Calculated properties

ordered Cd₀.₇₅Hg₀.₂₅S₀.₇₅Te₀.₂₅ (R3m) / LC-ωPBE / lowest optical phonon frequency at Γ (imaginary shown as negative) 35.66 cm^-1